Formula, Symmetry, System, Functional, Remark, Result
Fe3Pb, Fm-3m, -, DFT (PBEsol), -, electronic density of states near the Fermi level (within about 0.2 eV) 0.958 states/eV per atom; mean carrier speed at the Fermi energy 3.031 10⁵ m/s; electron spin polarization in an energy window around E_F -49.68 %; largest on-site spin moment 2.630 Bohr magnetons
SrPbRu2O6, I-42m, -2% biaxial strain in the (110) plane, DFT (PBEsol), -, electronic density of states near the Fermi level (within about 0.2 eV) 0.647 states/eV per atom; electron spin polarization in an energy window around E_F -18.16 %; largest on-site spin moment 0.597 Bohr magnetons; strain energy 9.950 meV/atom; mean in-plane stress (negative in compression) -6.114 GPa
NbHf2MoC4, Cmm2, on the lattice of NbW2MoC4, DFT (PBEsol), -, electronic density of states near the Fermi level (within about 0.2 eV) 0.595 states/eV per atom
AlB2-type hafnium diboride, -, (0001) in-plane biaxial strain of +2.4%, DFT (PBEsol), -, electronic density of states near the Fermi level (within about 0.2 eV) 0.111 states/eV per atom; strain energy 20.18 meV/atom; mean in-plane stress (negative in compression) 13.46 GPa
AuAg2Sn, Pmm2, -1.6% biaxial strain in the (010) plane, SCAN, -, electronic density of states near the Fermi level (within about 0.2 eV) 0.272 states/eV per atom
VTiSi2, "Pmmm, #47", -, DFT (PBEsol), -, electronic density of states near the Fermi level (within about 0.2 eV) 0.691 states/eV per atom
Fe2YB2, "I4/mmm, #139", (100) in-plane biaxial strain of -3%, DFT (LDA), -, electronic density of states near the Fermi level (within about 0.2 eV) 0.737 states/eV per atom; electron spin polarization in an energy window around E_F -43.59 %; largest on-site spin moment 0.749 Bohr magnetons
VSnSe4, -, sheet, vdW-DF-cx, -, electronic density of states near the Fermi level (within about 0.2 eV) 0.467 states/eV per atom
TiHfB2, "Pmc21, #26", -1% [100] uniaxial strain, rSCAN, -, electronic density of states near the Fermi level (within about 0.2 eV) 0.447 states/eV per atom
Al7SrCaGe, "P4mm, #99", -, DFT (PBE), doubtful, electronic density of states near the Fermi level (within about 0.2 eV) 0.351 states/eV per atom
RhLaGe3, "I4mm, #107", (001) in-plane biaxial strain of +2%, MS2, -, electronic density of states near the Fermi level (within about 0.2 eV) 0.366 states/eV per atom
FeB-type NiY, -, -, DFT (PBE), -, electronic density of states near the Fermi level (within about 0.2 eV) 0.760 states/eV per atom
Cu3Ni, "Cmmm, #65", (100) in-plane biaxial strain of +1.2%, DFT (r2SCAN), -, electronic density of states near the Fermi level (within about 0.2 eV) 0.466 states/eV per atom; mean carrier speed at the Fermi energy 5.349 10⁵ m/s
WC-type niobium mononitride, "P-6m2, #187", +1% [1-100] uniaxial strain, PBE+SOC, -, electronic density of states near the Fermi level (within about 0.2 eV) 0.116 states/eV per atom
V2ZrSSe5, "P3m1, #156", (0001) in-plane biaxial strain of -3.6%, DFT (r2SCAN), -, electronic density of states near the Fermi level (within about 0.2 eV) 0.377 states/eV per atom; electron spin polarization in an energy window around E_F 54.22 %; largest on-site spin moment 1.265 Bohr magnetons
Ga2Ge2Te5, P-3m1, on the lattice of Sc2Ge2Te5, rVV10, -, electronic density of states near the Fermi level (within about 0.2 eV) 0.464 states/eV per atom